First-principles data

[TaO(OH)₃(H₂O)₂] species in an aqueous medium, singlet octahedral complex / B3LYP-D4/C-PCM with 12 explicit outer waters / mean bond length from Ta to oxo: 1.792 Å / mean bond length from Ta to hydroxide: 1.976 Å / mean bond length from Ta to water: 2.311 Å / mean number of hydrogen bonds donated to the outer waters: 6.5 / mean number of hydrogen bonds accepted from the outer waters: 5